Calculated properties

a fit to the RPA's screening (on r²SCAN's bands) gives K2BaSrAs2 (space group Pmc21) an inverse screening length μ of 1.12 Å⁻¹.
a fit to the RPA's screening (on r²SCAN's bands) gives Cs2CuSb (space group Cmcm) an inverse screening length μ of 1.10 Å⁻¹.
a fit to the RPA's screening (on r²SCAN's bands) predicts that olivine-type Mg2SiS4 (space group Pnma) has an inverse screening length μ of 1.26 Å⁻¹.
a fit to the RPA's screening (on r²SCAN's bands) predicts that CaB2O4(II) has an inverse screening length μ of 1.44 Å⁻¹.